Simulation summary

Task: estimate the r2SCAN meta-GGA result for Hf1 Pd6 Zn1 in P4/mmm (remark: without LO-TO splitting).
Answer: top zone-centre optical mode 208 cm^-1

Q: What does DFT (PBEsol) give for Ag1 In2 Zn1 in P4mm (remark: without LO-TO splitting)?
A: The top zone-centre optical mode is 143 cm^-1.

Q: What does DFT (PBEsol) give for CsCl-type MnPd (-2% biaxial strain in the (110) plane) (remark: not the ground state; without LO-TO splitting)?
A: The top zone-centre optical mode is 238 cm^-1.

Q: What does DFT (PBEsol) give for Au4 Br3 F1 Se4 in P1 (remark: without LO-TO splitting)?
A: The top zone-centre optical mode is 511 cm^-1.